DFT results

Task: estimate the optB88-vdW//rev-vdW-DF2 result for cyclo[C(CH2CH3)CH2CH2CH2CH]* + * → cyclo[C(CH2CH3)CH2CH2CHCH]* + H* over Ru(10-15) (remark: not checked against measurements).
Answer: reaction energy (each species adsorbed separately) -0.44 eV

Q: What does r²SCAN+rVV10 give for the reaction EtOH → OEt* + H* (by O-H scission; EtOH = ethanol) on bare Mo(110) slab (1.12 nm² supercell) (remark: not checked against measurements)?
A: The reaction energy (from the separated reactants to the adsorbed products) is -2.75 eV.

Q: What does ωB97M-V//r²SCAN+rVV10 give for the reaction [C4H9O3P]H* + Hf(OtBu)4 → [C4H9O3P]Hf(OtBu)3* + tBuOH (Hf(OtBu)4 = tetrakis(tert-butoxo)hafnium) at a full inhibitor layer of butylphosphonic acid (bound by BuPO3H2 + OH* → PC4H10O3* + H2O; 3.4 per nm²), less one molecule per cell, on amorphous SiO2 with 4.1 OH per nm² (1.45 nm² cell) (remark: not checked against measurements; a chelated product may be lower; one patch of a glass that a learned potential made; the slab has a lower form)?
A: The reaction energy (from the separated reactants to the adsorbed products) is -2.58 eV and the reaction energy (from the separated reactants to the separated products) is -1.58 eV.

Q: What does RPBE//rev-vdW-DF2 give for NH3* dissociation to NH2* + H* at the (211) surface of rhodium (remark: not checked against measurements)?
A: The reaction energy (each species adsorbed separately) is -0.24 eV.

Task: estimate the RPBE//rev-vdW-DF2 result for the reaction C2* → 2 C* on Si-terminated tetragonal MoSi2(112) (remark: not checked against measurements; the surface itself rearranges).
Answer: reaction energy (each species adsorbed separately) 0.57 eV

Task: estimate the rev-vdW-DF2//r²SCAN+rVV10 result for the reaction benzotriazole → C6H5N3* (with its ring open) on bare W(110) (1.13 nm² cell) (remark: not checked against measurements).
Answer: reaction energy (from the separated reactants to the adsorbed products) -4.60 eV

Q: What does rev-vdW-DF2 give for SiH2Cl* dissociation to SiHCl* + H* at the (111) surface of iridium (remark: not checked against measurements)?
A: The reaction energy (each species adsorbed separately) is -0.94 eV.